At the r2SCAN+U level, Hf3V4O16 in P-1 shows a G-modulus of 48 GPa and an elastic modulus of 129 GPa. At the r2SCAN+rVV10 level, CdTe3 in C2/c shows a G-modulus of 18 GPa and an elastic modulus of 43 GPa. At the r2SCAN level, La2YTa3O12 in C2/c shows a G-modulus of 61 GPa and an elastic modulus of 159 GPa. According to LDA, U8VMo2Tc in Pmmm has a G-modulus of 105 GPa and an elastic modulus of 269 GPa. At the r2SCAN level, MnFeCo2 in Fm-3m shows a G-modulus of 123 GPa and an elastic modulus of 306 GPa. According to r2SCAN+D4, YBiAlTe3 in P-3m1 has a G-modulus of 12 GPa and an elastic modulus of 32 GPa. At the r2SCAN level, CaLuHf2N4 in Imma shows a G-modulus of 165 GPa and an elastic modulus of 392 GPa. According to r2SCAN, Hf4C3N in Pm-3m has a G-modulus of 207 GPa and an elastic modulus of 489 GPa. At the r2SCAN level, B4 magnesium oxide shows a G-modulus of 48 GPa and an elastic modulus of 126 GPa. Measurements on MgO (periclase, Fm-3m) find a shear modulus of 132 GPa (298 K, polycrystalline average). Measurements on MgO (rock-salt, Fm-3m) find a Young's modulus of 300 GPa. According to r2SCAN, ScPtBe in Cmcm has a G-modulus of 51 GPa and an elastic modulus of 137 GPa. At the r2SCAN level, Ca4ZrN3 in P2_1/m shows a G-modulus of 27 GPa and an elastic modulus of 71 GPa. According to r2SCAN, TaWC2 in Imm2 has a G-modulus of 222 GPa and an elastic modulus of 548 GPa. At the r2SCAN level, Sc3HfN4 in Pm-3m shows a G-modulus of 184 GPa and an elastic modulus of 438 GPa. At the r2SCAN level, Mg4PdPt in I422 shows a G-modulus of 35 GPa and an elastic modulus of 90 GPa. At the r2SCAN level, Be2SiC2 in P4_2/nmc shows a G-modulus of 204 GPa and an elastic modulus of 456 GPa. At the r2SCAN+U level, VBO4 in I-4 shows a G-modulus of 25 GPa and an elastic modulus of 53 GPa. According to r2SCAN, La2SiO5 in P21/c has a G-modulus of 45 GPa and an elastic modulus of 117 GPa. According to r2SCAN+rVV10, MoIrGa in F-43m has a G-modulus of 79 GPa and an elastic modulus of 212 GPa. According to r2SCAN+rVV10, Cd3SeS2 in Fdd2 has a G-modulus of 16 GPa and an elastic modulus of 43 GPa. According to r2SCAN, TiO2-OI in Pbca has a G-modulus of 111 GPa and an elastic modulus of 287 GPa. As measured, TiO2 (phase not stated) has a shear modulus of 112 GPa (298 K, isotropic average from single-crystal elastic constants). As measured, TiO2 (tetragonal) has a Young's modulus of 280 GPa. According to r2SCAN+rVV10, LiCu3Bi8Te2 in P3m1 has a G-modulus of 16 GPa and an elastic modulus of 43 GPa. According to r2SCAN, pirquitasite (silver zinc tin sulfide) in I-4 has a G-modulus of 17 GPa and an elastic modulus of 47 GPa. According to r2SCAN, SrMg3GeN4 in P42/m has a G-modulus of 71 GPa and an elastic modulus of 177 GPa. According to r2SCAN, Nb6InSi in Pmna has a G-modulus of 56 GPa and an elastic modulus of 151 GPa.